Calculated properties

At the LAK ΔSCF on r2SCAN geometries level, a Ti atom (bonded to 5 N at 1.93 to 2.14 Å; 2.3 Å from the defect's centre; 0.3 Å into the electrode from the electrode's outer plane) at an O vacancy (2.1 Å into the amorphous Al2O3 from the electrode's outer plane) in a stack of amorphous Al2O3 between TiN(001) electrodes with 5.2 more O per nm² (remark: atoms' shifts narrowly missed their lab check; one small model of the interface; the stack has a lower, rebuilt form) shows a Ti 2p core-level shift relative to the same atom in the defect-free structure of -0.77 eV. According to r2SCAN ΔSCF, Pd on Ti's site in rutile TiO2 (space group P42/mnm) (charge 0, atom: Ti with 6 O at 1.94 to 1.98 Å, 3.6 Å from the defect) (remark: such values missed their lab check, which had only other elements) has an E_B(Ti 2p) − E_B(Ti 2p, perfect crystal) of -0.05 eV, an initial-state component of the titanium 2p XPS chemical shift, referenced to the defect-free host of -0.06 eV and a final-state contribution to the Ti 2p core-level shift relative to the perfect crystal of 0.01 eV.